At the B2GP-PLYP-D3(BJ)//ωB97X-D3(BJ) level, the gas-phase dissociative ionization e⁻ + nOctSH → CH3CH2CH2CH2CH2CH2CH2CHSH⁺ + H + 2 e⁻ (parent molecule: 1-octanethiol) (remark: not checked against measurements) shows a minimum energy thermochemically required for the reaction at 0 K of 10.48 eV.

At the B2GP-PLYP-D3(BJ)//ωB97X-D3(BJ) level, the gas-phase dissociative electron attachment e⁻ + RuH(CO)4 → RuH(CO)3⁻ + CO (remark: not checked against measurements) shows a minimum energy thermochemically required for the reaction at 0 K of -1.05 eV.

At the LAK on r2SCAN geometries level, an O atom (bonded to 1 In and 2 Ga; 3.08 Å from the defect) at interstitial H (charge +1; as a hydroxyl; nearest metals Zn at 2.5 Å, Ga at 2.5 Å, Zn at 2.5 Å, Ga at 2.7 Å and Zn at 3.0 Å) in underdense amorphous InGaZnO4 of density 5.53 g/cm³ (remark: such values missed their lab check; a learned potential made the glass) shows a C_Q (e²qQ/h) of ¹⁷O of 5.09 MHz.

At the r2SCAN level, S substituting for Al at the NiAl(110)/Si-terminated 3C-SiC(111) coincidence interface (1.16 nm² of interface per solute atom, surface cell ratio 10:14, relative rotation 10.9°, residual SiC strain 1.4% / -0.6%) (remark: this method missed its lab check; an idealized interface, with no sites tried inside the SiC) shows a change in Griffith work of interfacial separation per solute atom (Rice-Wang, negative if embrittling), solute on the NiAl fracture surface of -0.15 eV and a solute-induced change in the work of separation per unit area, with the solute left on the NiAl fracture surface of -0.02 J/m^2.